Calculated properties

1. BaAs2P (C2/m): r²SCAN me* 0.42 mₑ
2. Ti2W3(0001) surface (R-3m), 4.6 Å thin film: r²SCAN D(E) averaged from about 0.2 eV below to about 0.2 eV above EF 0.690 states/eV per atom
3. BaPb4TeS4 (Imm2): r²SCAN cell volume per atom 29.6 Å³/atom
4. TaW3S2Se6 (P-6m2), Sb substituting for Se (site 2 of 3), 4.17% Sb: optB88-vdW D(E) averaged from about 0.4 eV below to about 0.4 eV above EF 0.309 states/eV per atom
5. TiMoN2 (P63/mmc), Nb substituting for Mo, 1 in 8: r²SCAN D(E) averaged from about 0.4 eV below to about 0.4 eV above EF 0.424 states/eV per atom
6. Mg2HgSe3 (Cc), (010) surface, 19.1 Å film: HSE average nearest-neighbour interatomic distance 2.567 angstrom, film thickness t from the outermost nuclear positions 17.28 angstrom, shortest interatomic distance d_min 2.504 angstrom
7. Sc4IrCu2Al(10-10) surface (R-3m), 6.6 Å thin film: GGA-PBEsol work function Φ 3.52 eV
8. Sc3Pt4In (R-3m), (10-10) surface, 5.3 Å film: r²SCAN+SOC work function Φ 3.76 eV